According to rVV10, MgPt<sub>3</sub>Se<sub>8</sub> (No. 166) has an average volume per atom of 23.0 Å^3/atom. According to PET-OMAD-S (machine-learned potential), AgBr<sub>8</sub>CuGa<sub>2</sub> (No. 5) (at 6 GPa) has an average volume per atom of 23.5 Å^3/atom. According to PET-MAD-S 1.6 (machine-learned potential), Fr2AgAu5S4 (P-1) (remark: doubtful: it relaxed to a cell whose proportions differ from the given one's by over 8%) has a S-wave velocity of the polycrystalline material of 0.910 km s⁻¹ and a θ<sub>D</sub>^el of 96.02 K. According to PBEsol, MgCo3Mn6O16 (P3m1) (remark: not the ground state; doubtful) has an average volume per atom of 9.9 Å^3/atom. According to HSEsol, Ta5Ru3 (P4/mmm) has a computed band gap of 0.00 eV. At the PBEsol level, AlCsF<sub>6</sub>Sn (No. 1) shows an average volume per atom of 17.6 Å^3/atom. According to r²SCAN+D3(BJ), Br<sub>3</sub>ClGe<sub>2</sub>Sc<sub>4</sub> (No. 8) has a formation energy per atom of -1.69 eV/atom. At the r2SCAN level, GeNbTi (No. 139) shows a formation energy per atom of -0.58 eV/atom.